Ni4Ru3Co3Y2 (space group P6/mmm), superlattice period 1 + 1 / MS-B86bl / density of states within about 0.4 eV of the Fermi level 0.966 states/eV per atom / spin polarisation near the Fermi level -39.60 % / largest spin moment on one atom 1.737 μB
Ga2K2O2TeS (space group Pmm2), superlattice period 1 + 1 / LAK (remark: doubtful: the k-mesh, or the interpolation on it, may be too coarse) / density of states within about 0.4 eV of the Fermi level 0.142 states/eV per atom